Calculated properties

Calculations on MgZn$_{2}$S$_{3}$ (space group I-4m2) with PBEsol yield an effective mass of electrons of 0.19 m₀.

Calculations on sphalerite zinc telluride with LDA yield an effective mass of electrons of 0.09 m₀. As measured, it has an electron mass of 0.122 m_e (cubic).